Computed values

With DFT-HSE06, we obtain for substitutional lithium on the hafnium site (Li_{Hf}) in monoclinic HfO2 (charge -3) (remark: rough, as an atom is too loosely held to be harmonic) a spring constant along the line from lithium to the 7th closest oxygen atom of -0.9 eV/Å².